PET-MAD-S 1.6 (machine-learned potential) predicts that Si3C2Ge (space group Cmc21) (remark: without LO-TO splitting) has a highest optical phonon frequency at Γ of 786 cm^-1. PBE gives SnWO5 (space group Pm) (+2.4% strain along [100], no Poisson relaxation) a calculated lowest direct bandgap of 1.340 eV.